First-principles data

[HSE] rutile SnO₂, Co replacing Sn, charge -1, spin 2, about D2h symmetry, nucleus: Co with 6 O at 2.01 to 2.04 Å, part of the defect and with the most spin (remark: transition-metal guests' couplings missed their lab check; the orbital term is left out, and may be large): principal ⁵⁹Co hyperfine value (smallest in size) = -77.9 MHz, principal ⁵⁹Co hyperfine value (middle in size) = -204 MHz, principal ⁵⁹Co hyperfine value (largest in size) = -234 MHz, core-polarization part of the isotropic ⁵⁹Co hyperfine coupling = -213 MHz
[r2SCAN molecular dynamics] (110)-oriented aluminum with 2.2 × 10¹⁴ bromine atoms/cm² added to its bare surface, recoil ejection of Br from the surface, kick along the outward normal to the Br atom, which has 1 Br-Al bond to the surface and is outermost, 0.90 nm² cell at 0 K, one trajectory after a recoil of 3.346 eV: angle of its flight from the normal (as the BrAl comes clear) = 13 degrees, kinetic energy of its lateral motion (as the BrAl comes clear) = 0.01 eV, kinetic energy of its rotation and vibration (as the BrAl comes clear) = 0.69 eV, kinetic energy of the slab (as the BrAl comes clear) = 0.11 eV, largest displacement in the slab (as the BrAl comes clear) = 0.19 Å